Calculated properties

Compound; Case; Theory; Remark; Result
reaction Ni(CH2CHCH2)(Cp)* → Ni(Cp)* + CH2CHCH2* on Ni/Si-terminated NiSi(111) precovered with 1.7 CH2CHCH2 per nm²; surface cell area 1.16 nm²; rev-vdW-DF2; "this method missed its lab check on clean surfaces' barriers; only an estimate, as no saddle converged"; "forward barrier Ea,fwd, referenced to the adsorbed reactant 0.45 eV; TS energy vs. gas-phase reactant -1.41 eV"
amorphous mixed oxide of indium, gallium and zinc in the atomic proportions 2:1:3; "O atom (bonded to 1 In and 3 Zn; 2.61 Å from the defect) at an O vacancy holding one H (charge -1; as H on metal; the missing O was bonded to 1 In and 2 Zn; nearest metals Zn at 1.2 Å, In at 1.8 Å, Zn at 2.0 Å, Zn at 3.2 Å and Zn at 3.3 Å)"; DFT (r2SCAN); "such values missed their lab check; a learned potential made the glass; it may ionize in a larger cell; metals trap two of the electrons, and in HSE06 such forms are almost never as stable as charge +1"; "nuclear quadrupole coupling constant C_Q of ¹⁷O -2.75 MHz; EFG asymmetry parameter η 0.76"
isolated HCl molecule on an unsupported h-BN monolayer containing a 13-atom pore (three rings around one B) with one H on each of the 9 rim atoms; -; rev-vdW-DF2 on r²SCAN+rVV10 geometries; "r2SCAN+rVV10 missed its lab check on the few such cases measured; partly strain, at r2SCAN+rVV10's lattice constant; only a gas that has settled in a well meets a barrier"; permeation TS energy (gas-phase reference) -0.173 eV
the gas-phase protolysis In(CH3)3 + (CH3)2NNH2 → In(CH3N(CH3)NH)(CH3)2 + CH4; -; transition-state theory with Eckart tunneling on PW6B95-D3(BJ)//ωB97X-D3(BJ); the same calculation in ωB97M-V missed its lab check on rates; "log10 of the high-pressure-limit rate constant (cm³ molecule⁻¹ s⁻¹) at 100 °C -24.1; log10 of the high-pressure-limit rate constant (cm³ molecule⁻¹ s⁻¹) at 200 °C -22.5; log10 of the high-pressure-limit rate constant (cm³ molecule⁻¹ s⁻¹) at 300 °C -21.3; log10 of the high-pressure-limit rate constant (cm³ molecule⁻¹ s⁻¹) at 400 °C -20.4"